compound	case	method	breaking Ti-C bond distance at the TS [Å]	absolute value of the transition-state imaginary frequency, frozen slab [cm⁻¹]	Q_ads^TS (Bader, net) [e]	zero-point energy contribution to the forward activation barrier [eV]
reaction TiCpCl3* → TiCl3* + (Cp)* on Si-terminated C54-TiSi2(111) precovered with 8.8 Si per nm²	surface cell area 1.36 nm²	rev-vdW-DF2	2.35	38	-0.57	-0.08